crystal, space group, theory, result
hexagonal ordered Ba0.5Sr0.5GaGe, #194, DFT (r2SCAN), intensity reflection coefficient at 450 nm 43 %; intensity reflection coefficient at 550 nm 42 %; intensity reflection coefficient at 633 nm 40 %; intensity reflection coefficient at 650 nm 39 %
monoclinic Sn2CaGeTe4, #10, r²SCAN+rVV10, effective mass of electrons at an angle of 4° to [10−1] 0.10 m₀; effective mass of electrons at an angle of 4° to [101] 0.14 m₀; electron effective mass along the b axis 0.26 m₀
rhombohedral InNi8Sc3, #160, DFT (r2SCAN), interband part of Im ε(ω) at a photon energy of 0.5 eV 93; interband part of Im ε(ω) at a photon energy of 0.75 eV 47; interband part of Im ε(ω) at a photon energy of 1 eV 43; interband part of Im ε(ω) at a photon energy of 1.25 eV 45; interband part of Im ε(ω) at a photon energy of 1.5 eV 36; interband part of Im ε(ω) at a photon energy of 2 eV 18
orthorhombic NiLa2BaO5, #71, GW (G0W0@r²SCAN), calculated electronic band gap 3.04 eV
orthorhombic Al5Pt3Y, #62, DFT (r2SCAN), shortest Pt–Al bond length 2.47 Å; shortest Y–Pt bond length 3.18 Å
ScCuAu, I4mm, DFT (r2SCAN), DOS at the Fermi level 0.34 per eV per atom
monoclinic Au2CaGeSe2S2, #5, r²SCAN+rVV10, distance to the convex hull 89 meV per atom; crystal binding energy relative to isolated atoms 3.88 eV per atom; density 6.17 g cm⁻³; formation energy per atom including spin-orbit coupling -0.683 eV per atom
monoclinic Th3As2N2, #12, DFT (r2SCAN), enthalpy of formation -1.80 eV per atom